gaseous RhO(OH)2, name: dihydroxooxorhodium
functional: ωB97M-V//ωB97X-D3(BJ)
multiplicity of the electronic ground state: 2

epsilon-Au$_3$In, with lattice parameters ordered a < b
functional: TASK
remark: not checked against measurements
ballistic-limit conductance per cross-sectional area, current crossing the (111) plane: 0.807 ×10¹⁵ S/m²
orientation-averaged ballistic conductance per unit area: 0.803 ×10¹⁵ S/m²

gas-phase reaction InH3 + HF → InH2F + H2
functional: CCSD(T)//PBE0-D3(BJ)
remark: not checked against measurements; the barrier from the reactants' complex may be much higher
enthalpy of activation at 298 K (one step, relative to separated reactants): 19.2 kJ mol⁻¹

reaction tmm* + O* → CH2C(CH)CH2* + OH* on Ru(0001), tmm: trimethylenemethane
functional: harmonic transition-state theory on RPBE//rev-vdW-DF2
log10 of the forward rate constant in s⁻¹ at 200 °C, per site at unit coverages: -6.0
log10 of the forward rate constant in s⁻¹ at 300 °C, per site at unit coverages: -2.6
log10 of the forward rate constant in s⁻¹ at 400 °C, per site at unit coverages: -0.2
log10(k$_{rev}$/s⁻¹) at 300 °C, per site at unit coverages: 5.0

the aqueous equilibrium [AsCl3(H2O)] + Cl⁻ ⇌ [AsCl4]⁻ + H2O
functional: ωB97M-V/SMD//B3LYP-D4 with 12 explicit outer waters
remark: this method missed its lab check; the method's mean absolute error on like measurements is 1.8 log units; a species often fell apart among outer waters
log10 of the association constant at 25 °C: -1.1
Δ$_r$G° at 25 °C: 6.4 kJ mol⁻¹

wurtzite Al$_{0.75}$Sc$_{0.25}$N containing 16.7 at.% gadolinium relative to total cations, zero external stress, random alloy modelled by one Al$_{28}$Sc$_{12}$Gd$_8$N$_{48}$ SQS
functional: HSE06
remark: the same calculation in r2SCAN+rVV10 missed its lab check
kt²: 17.9 %

V_O near the interface of orthorhombic Hf$_{0.5}$Zr$_{0.5}$O$_2$ with its (100) face on amorphous SiO$_2$, a-SiO$_2$ side, 5.8 Å from interface 2, site with 2 Si nearest neighbors
functional: HSE06
remark: one site in one model; this method missed its lab check
effective correlation energy U_eff at charge state +1: -0.38 eV

Mo [Im$\bar{3}$m], (301) face, unreconstructed (100) vicinal
functional: RPBE on rescaled PBEsol geometries
remark: not checked against measurements
surface energy γ: 2.94 J/m²
lab value: Mo (Im-3m): mean surface energy = 1.96 J/m² (at melting point)